DFT results

According to r2SCAN+rVV10, monolayer boron phosphide on a polar monolayer of α-In2Se3-type Ga2Se3 (2×2 on √3×√3 cells, rotated by 30°, the polar layer strained to fit, the polar layer's dipole away from boron phosphide, which lies on its sixfold side) (remark: not checked against measurements) has a valence band offset (boron phosphide's edge minus the polar layer's) of 0.650 eV, a valence band edge of boron phosphide relative to the vacuum below the polar layer of -4.200 eV, a conduction band offset (boron phosphide's edge minus the polar layer's) of 0.874 eV and a conduction band edge of boron phosphide relative to the vacuum below the polar layer of -2.596 eV.